Calculated properties

## Nb-for-Rh substitution at the Σ5 (310)[001] symmetric tilt grain boundary in RhAl of CsCl type, one segregated atom for every 0.84 nm² of boundary
DFT (r2SCAN) results
remark: not checked against measurements
lowest segregation energy, referenced to a substitutional site in bulk RhAl (negative values favour segregation): -1.79 eV